| formula | symmetry | experiment | functional | remark | total (electronic + ionic) dielectric constant |
|---|---|---|---|---|---|
| CdZn3Se3Te | R3m | - | DFT-PBEsol | doubtful | 11.6 |
| MgAl2Se4 | I-42m | - | DFT-PBEsol | - | 8.3 |
| In6AlGaPtO8 | F-43m | - | DFT-PBEsol | doubtful | 15.6 |
| zinc-blende aluminium phosphide | - | static permittivity = 9.8 (zincblende) | DFT (r2SCAN) | - | 9.5 |
| Mg2AgAlSe4 | I-42m | - | DFT-PBEsol | - | 8.1 |
| AgCuAl2Te4 | I-42m | - | SOGGA | doubtful | 11.8 |
| ordered CuAlS1.5Te0.5 | C2 | - | DFT-PBEsol | doubtful | 9.9 |
| scheelite LuLF | - | - | DFT-PBEsol | - | 7.9 |